{"compound": "interstitial H near the interface of amorphous Al2O3 on β-Ga2O3(-201)", "system": "1.2 Å into the amorphous Al2O3 from interface 2, bonded to 1 O at charge +1, bonded to 1 Ga at charge -1", "method": "TASK", "remark": "one site in one model; one charge is only metastable; the same calculation in HSE06 missed its lab check", "transition level above valence band of β-Ga2O3 (+1/0) [eV]": 5.31}